DFT results

Bi5SbSe4Te5 [P3m1], I(Se) defect (site 3 of 4), 8.33% I-doped
functional: r²SCAN+D3(BJ)
lattice constant a: 4.315 Å
lattice constant c: 30.18 Å
mean distance from the doped site to its 3 nearest neighbours: 3.222 Å
change in volume per atom: 2.031 %

Cu3SbSe4 [I-42m], (100) surface, 8.6 Å film
functional: r2SCAN
density of states within about 0.2 eV of the Fermi level: 0.671 states/eV per atom

Pb6S5Se [P-3m1], (10-10) surface, 3.6 Å film
functional: HSE06
remark: doubtful: the step to a band edge, which was taken from another method's bands, may not hold here
electron affinity: 3.41 eV

ordered In0.75Ga0.25N [Cm], (010) surface plane, 8.6 Å thin film
functional: SCAN
remark: doubtful: it includes the strain energy of another functional's geometry
surface energy: 1.51 J/m2

Fe4Ni [Fmmm]
functional: PBEsol
net magnetic moment: 2.11 μB/atom
observed: Fe0.8Ni0.2 (alloy): saturation moment per atom = 2.22 μB

ScGa2AlO6 [R3]
functional: SevenNet-0+D3(BJ) (machine-learned potential)
elastic constant C44: 78.45 GPa
highest zone-centre vibration of the computed cell: 674.3 cm⁻¹
energy of mixing from Ga3AlO6 and Sc3AlO6 in the R3 structure: 10.27 meV/atom
Poisson's ratio (Hill average): 0.314
longitudinal speed of sound in a polycrystal: 7.862 km/s
transverse speed of sound in a polycrystal: 4.091 km/s

CoAl [Pmmn], (100) surface, 6.7 Å film
functional: PBE
surface energy: 1.95 J/m2

Al3InP2Sb2 [Fmm2]
functional: PET-MAD-S 1.6 (machine-learned potential)
formation energy: -0.37 eV/atom

SiC4 [R3m], V(C)⁰ defect (site 4 of 8), simulation box of 40 atoms
functional: PBE
theoretical gap between filled and empty levels: 0.114 eV

α-Si3N4 [P31c], Bi substituting for Si (site 2 of 2), 1 in 12
functional: PBEsol
lattice constant a: 7.981 Å
lattice constant c: 5.698 Å
mean distance from the doped site to its 4 nearest neighbours: 2.124 Å
change in volume per atom: 6.129 %

ordered AlP0.5As0.5 [P3m1], Sn(As) defect, sublattice concentration 1/9
functional: PBE
lattice constant a: 3.975 Å
lattice constant c: 6.588 Å
mean distance from the doped site to its 4 nearest neighbours: 2.612 Å
change in volume per atom: 1.461 %

H4AsF [P6_3mc], O(F) defect, sublattice concentration 1/6
functional: r2SCAN
net spin moment of the cell: 1 μB
largest spin moment on one atom: 0.429 μB